{"formula": "Ge–O bond-breaking reaction in the etching of GeO2 by aqueous HF2⁻ with NH4⁺, modeled by the Ge(OH)3-OGe(OH)3 cluster", "case": "with 3 extra water molecules treated explicitly, 1 mol L⁻¹ preassembled etchant, via an associative pathway", "xc": "PBE0-D3(BJ)/SMD//B3LYP-D4", "remark": "this method missed its lab check", "G(reactant complex) − G(separated reactants) at 25 °C [kJ mol⁻¹]": -3.4}
{"formula": "N_O near the a-HfO2/a-InGa3Zn2O8 interface", "case": "interface 1, depth 1.9 Å into a-HfO2, CN(Hf) = 3, CN(Zn) = 1", "xc": "TASK", "remark": "one site in one model; includes a wider rearrangement of the stack; not converged with the cell's size; the same calculation in HSE06 missed its lab check", "+5/+4 trap level above the valence band edge of amorphous InGa3Zn2O8 [eV]": 1.27, "+4/-1 trap level above the valence band edge of amorphous InGa3Zn2O8 [eV]": 1.88}
{"formula": "a-InGaZnO (In:Ga:Zn = 1:4:1)", "case": "Ga atom (bonded to 4 O; 2.47 Å from the defect) at interstitial H (charge -1; as a hydroxyl; nearest metals Ga at 2.5 Å, Ga at 2.7 Å, In at 2.7 Å, In at 2.7 Å and Zn at 2.8 Å)", "xc": "HSE06 on r²SCAN geometries", "remark": "such values missed their lab check; a learned potential made the glass; metals trap two of the electrons, and in HSE06 such forms are almost never as stable as charge +1; includes a lasting rearrangement of the glass", "⁷¹Ga quadrupolar coupling constant C_Q [MHz]": 11.2}
{"formula": "the reaction HCOOH* → COOH* + H* on Ru(10-15) precovered with 1.8 PhEt per nm²", "case": "1.69 nm² cell, PhEt: ethylbenzene", "xc": "RPBE//rev-vdW-DF2", "remark": "an adsorbed state may be short-lived; the saddle is mainly another motion than the bond's breaking; the top lies below the separated reactants or products", "activation energy (Ea) relative to the adsorbed reactant state [eV]": -0.18}